Calculated properties

Formula & Symmetry & Case & Functional & Remark & Result \\
\hline
CoNiSi₂ & Pmm2, orthorhombic & -1.5% uniaxial deformation along [001] & WC & - & DOS near EF (about ±0.2 eV) 0.388 states/eV per atom; average band velocity magnitude at EF 3.808 10⁵ m/s; spin polarisation near the Fermi level -24.29 %; maximum atom-resolved spin moment 0.298 μB \\
YRu₂P₂ & I4/mmm, tetragonal & +1% uniaxial deformation along [001] & r²SCAN & - & DOS near EF (about ±0.2 eV) 0.344 states/eV per atom; energy difference ΔE with respect to the unstrained lattice 0.905 meV per atom; tension-positive uniaxial stress 1.889 GPa \\
PtCoNi₂Ge₂Si₂ & Pm, monoclinic & -0.5% equibiaxial strain in (010) & GGA-PBEsol & - & DOS near EF (about ±0.2 eV) 0.298 states/eV per atom; energy difference ΔE with respect to the unstrained lattice 0.339 meV per atom; half-trace of the in-plane stress tensor (compression negative) -0.830 GPa \\
InGe & I4̄m2, tetragonal & - & GGA-PBEsol & - & DOS near EF (about ±0.2 eV) 0.493 states/eV per atom; average band velocity magnitude at EF 10.34 10⁵ m/s \\
B2 MgAu & Pm-3m & - & LDA (VWN) & - & DOS near EF (about ±0.2 eV) 0.281 states/eV per atom; average band velocity magnitude at EF 13.01 10⁵ m/s; Drude ħω_p (rms average over x, y and z) 8.716 eV; directionally averaged resistivity–mean free path product 8.862 10⁻¹⁶ Ω m² \\
Ti₂Ru₄IrAl₃ & P4mm, tetragonal & -2.4% equibiaxial strain in (001) & r²SCAN & doubtful: the k-mesh, or the interpolation on it, may be too coarse & DOS near EF (about ±0.2 eV) 0.406 states/eV per atom \\
Hf₃Co₃Ge₂Si & P6̄2m, hexagonal & - & GGA-PBEsol & - & DOS near EF (about ±0.2 eV) 0.701 states/eV per atom; spin polarisation near the Fermi level 0.74 %; maximum atom-resolved spin moment 0.126 μB \\
tetragonal CsO₂ & - & -2.4% equibiaxial strain in (001) & GGA-PBEsol & - & DOS near EF (about ±0.2 eV) 2.090 states/eV per atom; average band velocity magnitude at EF 1.014 10⁵ m/s; energy difference ΔE with respect to the unstrained lattice 6.122 meV per atom; half-trace of the in-plane stress tensor (compression negative) -1.640 GPa \\
Co₂PCl & R3m, rhombohedral & at 2 gigapascals & rev-vdW-DF2 & - & DOS near EF (about ±0.2 eV) 0.477 states/eV per atom; average band velocity magnitude at EF 2.532 10⁵ m/s; spin polarisation near the Fermi level -14.63 %; maximum atom-resolved spin moment 1.520 μB \\
CuCoNi & I4mm, tetragonal & - & r²SCAN & - & DOS near EF (about ±0.2 eV) 0.717 states/eV per atom; average band velocity magnitude at EF 3.764 10⁵ m/s; spin polarisation near the Fermi level -56.98 %; maximum atom-resolved spin moment 1.906 μB \\
Nb₅C₂N₃ & Immm, orthorhombic & -1.2% equibiaxial strain in (001) & GGA-PBE & - & DOS near EF (about ±0.2 eV) 0.405 states/eV per atom; energy difference ΔE with respect to the unstrained lattice 5.480 meV per atom; half-trace of the in-plane stress tensor (compression negative) -6.613 GPa \\
Sn₂SbBr & P6̄m2, hexagonal & constrained to the Sn₂SbCl lattice & r²SCAN & - & DOS near EF (about ±0.2 eV) 0.091 states/eV per atom; Poisson's ratio (Voigt–Reuss–Hill average) 0.353; aggregate compressional wave velocity VP 3.316 km/s; speed of sound (shear waves, polycrystal) 1.579 km/s; elastic-constant Debye temperature TD 169.0 K \\